Compound & Space group & System & Theory & Result \\
\hline
barium gallate & Cc, no. 9 & on the lattice of PbGa2O4 & DFT (PBEsol) & mean NN distance 1.946 Å; average Ba-site bond length (3 nearest neighbors) 2.661 Å \\
Ta3Sn & Pm-3n & +2.4% biaxial strain in the (001) plane, other dimensions held & DFT (PBEsol) & mean NN distance 2.729 Å; minimum distance from Ta to its nearest neighbors 2.632 Å; maximum first-shell bond length around tantalum 3.295 Å \\
B1 lithium fluoride & - & +1% biaxial strain in the (001) plane, other dimensions held & DFT (PBE) & mean NN distance 2.030 Å; minimum distance from F to its nearest neighbors 2.030 Å; maximum first-shell bond length around fluorine 2.050 Å \\
AlYN$_{2}$ & Pm, no. 6 & on the lattice of ScAlN2 & DFT (PBEsol) & mean NN distance 2.054 Å; average Y-site bond length (6 nearest neighbors) 2.235 Å \\